GGA-PBEsol predicts that the band of the bend of GeH bonded to three Ge (8 modes per cell) at the reacting site before the step Ge-H* + Hf(NMe2)4 → Ge-Hf(NMe2)3* + HNMe2 on H/Ge(100)-(2×1) at 1 ML coverage (one H on each dimerized Ge) (cell covering 1.3 square nanometres) has a harmonic wavenumber (intensity-weighted mean) of 528 cm-1.
rev-vdW-DF2 gives the band of the symmetric N-H stretch of weakly hydrogen-bonded NH2 bonded to Si (the higher in wavenumber of 2 such; 3 modes per cell) at the reacting site after the step N-H* + MoCl5 → N-MoCl4* + HCl on β-Si3N4(0001) surface terminated with 6.0 NH2 and 6.0 NH per nm² (cell covering 1.5 square nanometres) (remark: such values missed their lab check in r2SCAN+rVV10; the product may have lower forms) a harmonic wavenumber (intensity-weighted mean) of 3405 cm-1.
r²SCAN+rVV10 gives the band of the Hf-O stretch of O bonded to C and Hf (2 modes per cell) at the reacting site after the step O-H* + Hf(OMe)4 → O-Hf(OMe)3* + MeOH on α-cristobalite SiO2(101) surface with 4.9 single silanol groups per nm² (cell covering 1.6 square nanometres) (remark: such values missed their lab check in r2SCAN+rVV10; the product may have lower forms; less sure, as it couples to atoms that were held) a harmonic wavenumber (intensity-weighted mean) of 489 cm-1 and a harmonic wavenumber with D in place of H of 469 cm-1.
rev-vdW-DF2 predicts that the band of the Ge-P stretch of PH2 bonded to Ge (one mode per cell) at the reacting site after the step PH3(g) → PH2* + H* (at the two atoms of one dimer (bare Ge and bare Ge)) on bare Si(001) slab with the (2×1) reconstruction (cell covering 2.4 square nanometres) (remark: the product may have lower forms) has a harmonic wavenumber of 329 cm-1.